Formula, Case, Theory, Remark, Result
α-cristobalite SiO2(101) with 4.9 single silanols per nm², "reaction O-SiMe3* + NH2 → O-SiMe2(CH2)* + NH3 (hydrogen abstraction by a radical; following O-H* + SiMe3(NMe2) → O-SiMe3* + HNMe2; the grafted Si is bonded to one O of the surface), 1.63 nm² cell", ωB97M-V//r2SCAN+rVV10 with a CCSD(T) cluster correction, not checked against measurements; depends on whether the radical takes a hydrogen bond, activation barrier (from the adsorbed state) 0.84 eV; transition-state energy (relative to the separated reactants) 0.42 eV; reverse barrier (from the adsorbed products) 0.88 eV
otherwise H-covered Si(001)-2×1, "reaction SiH3Cl(g) → SiH3* + Cl* (dissociative adsorption) at neighbouring atoms of two dimers in one row (bare Si and bare Si), 2.36 nm² cell", RPBE//r2SCAN+rVV10, r2SCAN+rVV10 missed its lab check on barriers, activation barrier (from the adsorbed state) 0.18 eV; transition-state energy (relative to the separated reactants) 0.41 eV; reverse barrier 2.44 eV; overall barrier (largest rise from any state to a later one) 0.41 eV